First-principles data

compound  symmetry  case  theory  E_form (mid-gap Fermi level, growth conditions favoring the defect) [eV]  interstitial formation energy at mid-gap (elemental reference) [eV]
hexagonal BaSn3O4  P-62c  Al(i) center  the study of a defect (r2SCAN, against HSE06's band edges)  4.20  0.10